First-principles data

Calculations on imidazole adsorbed on bare TiN(100) (undissociated, 0.86 molecules/nm²) with vdW-DF2 yield a shortest N-Ti bond length between adsorbate and surface of 2.31 Å.